Simulation summary

formula & symmetry & case & method & remark & result \\
\hline
hexagonal La₂O₃ & - & Ni atom occupying a La lattice site (Ni_La), charge -2, spin 1/2, about C1 symmetry, nucleus: Ni with 3 O at 1.94 to 2.10 Å and 2 La at 3.00 to 3.02 Å, part of the defect and with the most spin & r²SCAN on HSE06 geometries & - & spin-up minus spin-down electron count in the atom's Voronoi cell 0.944 electrons \\
4H-SiC & - & complex of a Ti atom occupying a Si lattice site and a C-on-Si antisite defect (Ti_Si–C_Si), 4H polytype, charge -1, spin 1/2, on the quasi-cubic site of Si and the quasi-cubic site of Si, about C1 symmetry, nucleus: Si with 4 C at 1.83 to 1.90 Å, 3.03 Å from the atom with the most spin & HSE & - & spin-up minus spin-down electron count in the atom's Voronoi cell 0.010 electrons; s contribution to the site's PAW-sphere spin magnetisation 0.004 electrons; p-projected spin magnetization within the atom's PAW sphere 0.001 electrons; d-projected spin magnetization within the atom's PAW sphere 0.003 electrons \\
monoclinic ZrO₂ & P2₁/c & Co atom occupying a Zr lattice site (Co_Zr), charge -2, spin 3/2, about C1 symmetry, nucleus: Co with 6 O at 2.06 to 2.32 Å, part of the defect and with the most spin & PBEsol on HSE06 geometries & - & spin-up minus spin-down electron count in the atom's Voronoi cell 2.603 electrons \\
monoclinic HfO₂ & P2₁/c & complex of a Sn atom occupying a Hf lattice site and a Ca atom occupying a Hf lattice site (Sn_Hf–Ca_Hf), charge -1, spin 1/2, about C1 symmetry, nucleus: Hf with 7 O at 1.98 to 2.32 Å, 2.09 Å from the atom with the most spin & HSE & this charge is never the stable one & spin-up minus spin-down electron count in the atom's Voronoi cell -0.015 electrons; s contribution to the site's PAW-sphere spin magnetisation -0.001 electrons; p-projected spin magnetization within the atom's PAW sphere -0.001 electrons; d-projected spin magnetization within the atom's PAW sphere -0.015 electrons \\
diamond cubic Si & Fd-3m & complex of a substitutional In impurity and a substitutional C impurity (In_Si–C_Si), charge 0, spin 1/2, about Cs symmetry, nucleus: Si with 3 Si at 2.32 to 2.34 Å and 1 In at 2.61 Å, with the most spin, mean of 2 alike & PBEsol on HSE06 geometries & the cell is far too small for this state & spin-up minus spin-down electron count in the atom's Voronoi cell 0.050 electrons \\
rutile SnO$_{2}$ & - & Re substituting for Sn, charge +2, spin 1/2, about D2h symmetry, nucleus: Sn with 6 O at 2.04 to 2.14 Å, 3.22 Å from the atom with the most spin, mean of 2 alike & PBEsol on HSE06 geometries & - & spin-up minus spin-down electron count in the atom's Voronoi cell 0.031 electrons \\
alpha-Al₂O₃ & R-3c & complex of a Cl atom occupying an O lattice site and a C atom occupying an Al lattice site (Cl_O–C_Al), charge +1, spin 1/2, about C1 symmetry, nucleus: Cl with 3 Al at 2.13 to 2.27 Å and 1 C at 2.39 Å, part of the defect, 2.39 Å from the atom with the most spin & HSE & - & spin-up minus spin-down electron count in the atom's Voronoi cell 0.052 electrons; s contribution to the site's PAW-sphere spin magnetisation 0.007 electrons; p-projected spin magnetization within the atom's PAW sphere 0.022 electrons; d-projected spin magnetization within the atom's PAW sphere 0.010 electrons \\
zinc-blende GaP & F-43m & Os on Ga's site, charge 0, spin 1/2, about C3v symmetry, nucleus: Ga with 4 P at 2.36 Å, 7.78 Å from the atom with the most spin, mean of 3 alike & HSE & - & spin-up minus spin-down electron count in the atom's Voronoi cell 0.004 electrons; s contribution to the site's PAW-sphere spin magnetisation 0.001 electrons; p-projected spin magnetization within the atom's PAW sphere 0.002 electrons; d-projected spin magnetization within the atom's PAW sphere 0.001 electrons \\
HfZrO4 & Pc & Ti on Hf's site next to interstitial H, polar orthorhombic phase, Hf and Zr in alternate (001) planes, charge -2, spin 1/2, about C1 symmetry, nucleus: Ti with 7 O at 2.05 to 2.51 Å, part of the defect and with the most spin & r²SCAN on HSE06 geometries & - & spin-up minus spin-down electron count in the atom's Voronoi cell 0.902 electrons \\
Ge-I & - & complex of a substitutional S impurity and a substitutional Al impurity (S_Ge–Al_Ge), at the measured lattice, charge 0, spin 1/2, about C3v symmetry, nucleus: Ge with 4 Ge at 2.45 Å, 3.92 Å from the atom with the most spin, mean of 6 alike & r²SCAN on HSE06 geometries & the cell is far too small for this state; sensitive to the k-mesh & spin-up minus spin-down electron count in the atom's Voronoi cell 0.016 electrons \\
wurtzite ZnO & - & complex of a F atom occupying an O lattice site and an Ag atom occupying a Zn lattice site (F_O–Ag_Zn), charge +1, spin 1/2, about Cs symmetry, nucleus: Ag with 3 O at 2.05 to 2.14 Å, part of the defect and with the most spin & PBEsol on HSE06 geometries & - & spin-up minus spin-down electron count in the atom's Voronoi cell 0.327 electrons \\
cubic Y2O3 & Ia-3 & Al on Y's site next to Ca on Y's site, charge 0, spin 1/2, on the Y site with 6 O at a mean 2.28 Å and the Y site with 6 O at a mean 2.28 Å, about C1 symmetry, nucleus: Y with 6 O at 2.22 to 2.40 Å, 2.22 Å from the atom with the most spin & PBEsol on HSE06 geometries & a lower, rearranged state exists & spin-up minus spin-down electron count in the atom's Voronoi cell -0.012 electrons \\
zircon-type ZrSiO₄ & - & complex of the O vacancy and a La atom occupying a Zr lattice site (V_O–La_Zr), charge 0, spin 1/2, about Cs symmetry, nucleus: La with 7 O at 2.31 to 2.45 Å, part of the defect, 3.62 Å from the atom with the most spin & DD-PBE0 on HSE06 geometries & this charge is never the stable one & spin-up minus spin-down electron count in the atom's Voronoi cell 0.075 electrons \\
C & Fd-3m & Be on C's site next to Mg on C's site, charge -1, spin 1/2, about Cs symmetry, nucleus: C with 4 C at 1.53 to 1.55 Å, 2.37 Å from the atom with the most spin & r²SCAN on HSE06 geometries & - & spin-up minus spin-down electron count in the atom's Voronoi cell 0.032 electrons \\
wurtzite AlN & P6₃mc & Ru atom occupying an Al lattice site (Ru_Al), charge -1, spin 1, about C3v symmetry, nucleus: Al with 4 N at 1.85 to 1.92 Å, 2.92 Å from the atom with the most spin, mean of 3 alike & DD-PBE0 on HSE06 geometries & the ground state is unsure & spin-up minus spin-down electron count in the atom's Voronoi cell 0.001 electrons \\
low quartz (SiO₂) & - & Ag atom occupying a Si lattice site (Ag_Si), charge +1, spin 1, about C1 symmetry, nucleus: Si with 4 O at 1.59 to 1.70 Å, 1.7 Å from the atom with the most spin, mean of 2 alike & PBEsol on HSE06 geometries & a lower, rearranged state exists; may be spin-contaminated & spin-up minus spin-down electron count in the atom's Voronoi cell -0.005 electrons \\
zincblende GaAs & - & complex of a Ga-on-As antisite defect and a Ga-on-As antisite defect (Ga_As–Ga_As), charge +1, spin 1/2, about Cs symmetry, nucleus: Ga with 5 Ga at 2.38 to 2.91 Å, part of the defect, 2.91 Å from the atom with the most spin & r²SCAN on HSE06 geometries & the ground state is unsure & spin-up minus spin-down electron count in the atom's Voronoi cell -0.009 electrons \\
β-Ga2O3 & C2/m & Ag on Ga's site, charge +1, spin 1/2, on the Ga site with 6 O at a mean 2.00 Å, about C1 symmetry, nucleus: O with 2 Ga at 1.87 to 2.00 Å and 1 Ag at 2.00 Å, 3.23 Å from the atom with the most spin & r²SCAN on HSE06 geometries & - & spin-up minus spin-down electron count in the atom's Voronoi cell 0.051 electrons \\
wurtzite GaN & P6₃mc & complex of a Mn atom occupying a Ga lattice site and an Al atom occupying a Ga lattice site (Mn_Ga–Al_Ga), charge +1, spin 3/2, about C1 symmetry, nucleus: Mn with 4 N at 1.87 to 1.93 Å, part of the defect and with the most spin & PBEsol on HSE06 geometries & - & spin-up minus spin-down electron count in the atom's Voronoi cell 2.708 electrons \\